Formula  Theory  Remark  Rate per path of exchange with a surface atom (25 °C) [s⁻¹]  Rate per path of exchange with a surface atom (100 °C) [s⁻¹]  Rate per path of exchange with a surface atom (250 °C) [s⁻¹]  Rate per path of exchange with a surface atom (400 °C) [s⁻¹]
one Ir adatom on strained Cu(100) (εxx = εyy = +3%)  transition-state theory on r2SCAN+rVV10  not checked against measurements; the prefactor is assumed, and may be tenfold off  830000  1.7e+07  5.5e+08  3.7e+09
single Cu adatom on the Cu/Mo(110) surface alloy with 25% Cu in the top layer  transition-state theory on r2SCAN+rVV10  not checked against measurements; a lower route may have been missed; the added element's arrangement is assumed; the prefactor is assumed, and may be tenfold off  1.2e-05  0.036  340  55000